ωB97M-V//r²SCAN+rVV10 predicts that H2 adsorbed on methylated amorphous SiO2 (a model of SiOCH), with 2.8 Si-CH3 and 1.4 OH per nm², carrying the product of O-H* + Ru(dmbd)(CO)3 → O-Ru(CO)3(dmbd·H)* (1.45 nm² cell) (remark: not checked against measurements; one patch of a glass that a learned potential made; the slab may have a lower form) has a molecular adsorption energy (negative if bound) of -0.08 eV.